Computed values

monoclinic Ag11Sb in C2/m / r²SCAN / heat of formation 0.0 eV per atom
rhombohedral NaLuO2 in R-3m / r²SCAN+rVV10 / magnetization M 0.0 μB per atom
monoclinic ordered CoSe0.5S1.5 in P21 / r²SCAN / heat of formation -0.4 eV per atom
tetragonal ordered LiMgSb0.5As0.5 in I-42d / r²SCAN+rVV10 / calculated density 3.31 g/cm3 / decomposition energy (negative if stable) 14 meV atom⁻¹ / E_coh 2.89 eV per atom
trigonal Ti2Pb2N in P-3m1 / r²SCAN / volume per atom 20 Å³/atom
triclinic Co8AlTi3TcSi16O51 in P1 / r²SCAN+U+rVV10 / volume per atom 15 Å³/atom
CaMgS2 in Pmma / r²SCAN / heat of formation -2.0 eV per atom
monoclinic B8SbAs5P2 in Pm, (001) surface / r²SCAN / γ_surf 1.3 J/m2